Calculated properties

[ωB97M(2)//PBE0-D3(BJ)] gas-phase reaction HfCp2Cl2 → HfCpCl2 + Cp (remark: not checked against measurements): bond-breaking enthalpy at 298 K = 403.8 kJ mol⁻¹
[r2SCAN+rVV10] Si(100)-(2×1) with H-Si-Si-H surface dimers, reaction Si-H* + Hf(MeCp)2Me(OMe) → Si-Hf(MeCp)2(OMe)* + CH4 (ligand exchange on a hydrogen-ended surface), in-plane supercell area 1.18 nm² (remark: not checked against measurements): ΔE‡ (from the adsorbed state) = 1.32 eV, saddle-point energy relative to the separated reactants = 0.69 eV, reverse activation energy from the adsorbed products = 1.28 eV
[r2SCAN+rVV10] Y,Nb:HfO2, orthorhombic Pbcn, 12.5% Y + 12.5% Nb on cation sites, fully relaxed Hf24Y4Nb4O64 supercell, one special quasi-random structure: average effective coordination number of O = 2.8, mean bond length around O = 2.074 angstrom
[optB88-vdW//rev-vdW-DF2] H2(ads) → 2 H(ads) on Ir(111) covered with 2.9 CH2CHCH2 nm⁻², slab cell with a surface area of 1.03 nm² (remark: the same calculation in rev-vdW-DF2 missed its lab check on clean surfaces' barriers; the saddle is mainly another motion than the bond's breaking): forward barrier Ea,fwd, referenced to the adsorbed reactant = 0.15 eV, reverse reaction barrier with respect to separately adsorbed products = 0.99 eV, transition-state energy referenced to the vapour-phase reactant = 0.05 eV
[hybrid DFT (HSE06)] F at the S position paired with a vacancy of S across the layer in a free-standing 2H-MoS2 monolayer (remark: such sites, shapes and spins missed their lab check): net spin polarization N_↑ − N_↓ in the -1 charge state = 2 Bohr magnetons, d(F–Mo) to the nearest neighbour at q = -1 = 2.16 angstrom, Bader charge of the F atom in charge state -1 = -0.73 e
[DFT (r2SCAN)] amorphous In-Ga-Zn oxide (In:Ga:Zn = 2:1:1), Zn atom (bonded to 4 O; 2.84 Å from the defect) at interstitial H (charge -1; as a hydroxyl; nearest metals In at 2.5 Å, In at 2.7 Å, Zn at 2.8 Å, Zn at 2.8 Å and In at 2.9 Å) (remark: not checked against measurements; a learned potential made the glass; the structure isn't a minimum in HSE06; metals trap two of the electrons, and in HSE06 such forms are almost never as stable as charge +1; includes a lasting rearrangement of the glass; without the cell's charged background, about 0.2 eV higher per unit of positive charge; with the core hole its sign may differ): initial-state contribution to the Zn 1s binding energy shift from the average over Zn atoms in the defect-free film = 0.43 eV, initial-state Zn 1s core-level shift (CLS) from the same atom's binding energy in the pristine structure = 0.36 eV
[HISS] F_O in amorphous In-Ga-Zn-O (In:Ga:Zn = 1:1:4), O site originally coordinated by Ga (1.82 Å) and two Zn (1.89, 1.92 Å), EF at the CBM, referenced to ½F2 and ½O2 (remark: a learned potential made the glass; not checked against measurements; one site in one model): formation energy in charge state +1 = -0.19 eV, formation energy in charge state -1 = 1.79 eV
[r2SCAN+rVV10 on rescaled rev-vdW-DF2 geometries] H penetration into W(110), 1.8 H nm⁻², initial state: lowest-energy site ≤ 2.15 Å deep, final state: lowest-energy site 2.15–4.3 Å deep: energy barrier for the entire pathway, neglecting zero-point vibrational energy = 0.39 eV
[DFT (PBEsol)] TlCu2Te2 (space group I4/mmm), geometry optimized at the r²SCAN level: vF (Fermi-surface average) = 5.97 ×10⁵ m/s
[HSE06//r2SCAN+rVV10] rearranged model of F-containing a-SiO2 with O replaced at an areal density of 1.4 nm⁻² by 2 F per O, reaction O(surface) + F2(g) → 2 F(surface) + 1/2 O2(g), 1.45 nm² slab cell (remark: not checked against measurements; one patch of a glass that a learned potential made): average ΔE of reaction over the coverage range from zero to the present coverage = -4.33 eV
[HSE06 (partly with r2SCAN force constants) + T-matrix and Boltzmann transport] c-boron nitride, C dopant on a B site, defect charge -1, C in a relaxed off-site position, scattering by free carriers excluded, 1e20 defects per cm³ (remark: the same calculation in r2SCAN missed its lab check on dopants that give free carriers): lattice thermal conductivity κL at room temperature in the mass-only approximation for defect scattering = 902 W/m-K
[HISS] N on O's site with added H near the interface of amorphous HfO2 on amorphous InGaZn4O7, 0.5 Å into the amorphous InGaZn4O7 from interface 1 (remark: one site in one model; the passivant doesn't stay bonded at the defect; its depth differs with its charge; not checked against measurements): hydrogen binding energy (positive when bound, relative to the free atom) for a charge-conserving reaction at q = +1 = 4.02 eV
[harmonic transition-state theory on optB88-vdW//rev-vdW-DF2] cyclo[C(C)CCHCHCH]* → CCHCHCHCC* on the Al/Sc-terminated (111) surface of Al3Sc (remark: the same calculation in rev-vdW-DF2 missed its lab check on barriers): lg(k_fwd/s⁻¹) at 200 °C = 7.0, lg(k_fwd/s⁻¹) at 300 °C = 8.2, lg(k_fwd/s⁻¹) at 400 °C = 9.1, common logarithm of the rate constant of the back reaction in s⁻¹ at 300 °C = 10.8
[DFT (r2SCAN)] In dangling-bond defect (two In–P back bonds, one In–O) in the interfacial region of Al2O3 on In-terminated InP(001), 0.4 Å into the InP from interface 2, the lower cation-terminated (001) face of InP against Al2O3, total charge 0, reaction: among the atoms of In• + HF, a step that breaks In-O, In-O, Al-O and O-H and forms In-O, In-O, In-O and O-H (remark: one path at one site in one model; a more direct path may be much lower; the start was held apart, and is no minimum; only H's modes are counted, with one too many at the saddle; not checked against measurements): zero-point energy correction to the forward activation energy, with hydrogen = -0.227 eV, change in forward barrier height due to zero-point energy, deuterated = -0.161 eV, zero-point energy correction to the reverse barrier for hydrogen = -0.226 eV, change in reverse barrier height due to zero-point energy, D case = -0.160 eV, ZPE correction to the reaction energy (H) = -0.001 eV, ZPE(final state) − ZPE(initial state), D isotope = -0.001 eV
[PBE0-D3(BJ)//ωB97X-D3(BJ)] gas-phase dissociative electron attachment e⁻ + Zn(OMe) → Zn + OCH3⁻ (remark: not checked against measurements): 0 K thermochemical threshold energy = -0.29 eV
[r2SCAN+rVV10] β-Si3N4(0001) with surface densities of 6.0 nm⁻² for NH2 and 6.0 nm⁻² for NH, band of the antisymmetric N-H stretch of weakly hydrogen-bonded NH2 bonded to Si (2 modes per cell) at the reacting site before the step N-H* + SiH3(NiPr2) → N-SiH3* + HNiPr2, 1.5 nm² per periodic cell (remark: such values missed their lab check in r2SCAN+rVV10): harmonic vibrational frequency (intensity-weighted average) = 3601 1/cm, vibrational wavenumber in the harmonic approximation with hydrogen exchanged for deuterium = 2654 1/cm
[r2SCAN+rVV10] (benzene)(1,3-cyclohexadiene)ruthenium adsorbed on hydroxylated α-Al2O3(0001), with 15.3 bridging OH per nm², coverage 0.73 × 10¹⁴ cm⁻², molecular state (remark: not checked against measurements): Ead (negative values indicate attraction to the surface) = -0.84 eV
[r2SCAN with HSE06 band edges + a polaron self-interaction correction] monoclinic zirconia (space group P21/c), Na interstitial defect (remark: a lower state may be missing; the host's gap may be too narrow): (+/0) thermodynamic transition level above the valence band edge = 4.69 eV, (+/0) thermodynamic transition level below the conduction band edge = 0.51 eV
[harmonic transition-state theory on optB88-vdW//rev-vdW-DF2] decomposition of adsorbed Al(CH3)3Cl to adsorbed Al(CH3)2Cl and adsorbed CH3 on the Co(0001) surface (remark: the same calculation in rev-vdW-DF2 missed its lab check on barriers; a bond is so stretched that an adsorbate may be little more than its pieces; a reactant or product has no intact minimum): lg(k_fwd/s⁻¹) at 200 °C = 12.2, lg(k_fwd/s⁻¹) at 300 °C = 12.2, lg(k_fwd/s⁻¹) at 400 °C = 12.2
[rev-vdW-DF2] reaction Al(N(CH3)2)(iPr-amd)* → Al(iPr-amd)* + N(CH3)2* on Al/Ni-terminated NiAl(110), iPr-amd: N,N'-diisopropylacetamidinate (remark: the saddle has no imaginary mode on a rigid slab; the saddle is mainly another motion than the bond's breaking): length of the breaking Al-N bond in the transition state = 3.09 angstrom, transition-state net Bader charge of the adsorbate = 0.27 e, ZPE correction to the forward barrier = -0.05 eV
[ωB97M-V/SMD//B3LYP-D4] first transition state in the aqueous cleavage of the B-F bond of [B(OH)3-F]⁻ by acid hydrolysis with H3O⁺, 3 further explicit waters, etchant at 1 mol/L, dissociative path; at this point: B-F breaks and H transfer: Wiberg bond index of the B–F bond to the leaving group = 0.29, q_IAO(central B) = 0.94 e, leaving F atom charge (IAO) = -0.58 e
[hybrid DFT (HSE06)] paratellurite (tellurium dioxide), Al dopant on a Te site (remark: this charge state isn't settled): Al–O nearest-neighbour bond length for charge -1 = 1.73 angstrom, aluminum displacement from the lattice site in the -1 charge state = 0.48 angstrom, Al–O nearest-neighbour bond length for charge -3 = 1.76 angstrom, aluminum displacement from the lattice site in the -3 charge state = 0.31 angstrom
[DFT (LDA)] oxygen-doped wurtzite Al0.75Sc0.25N (6.25% of the anion sites) with 2.08% compensating cation vacancies, (0001) monodomain film, in-plane biaxial strain +2%, a single quasi-random Al35Sc12N45O3 configuration (remark: the same calculation in r2SCAN+rVV10 missed its lab check): clamped-film piezoelectric coefficient d33,f along the film normal = 15.99 pm/V
[rev-vdW-DF2] SiClF3 adsorbate on Mo5Si3(110), Si-terminated: F–Si bond length in the adsorbate = 1.58 angstrom, Si–Cl bond length in the adsorbate = 2.01 angstrom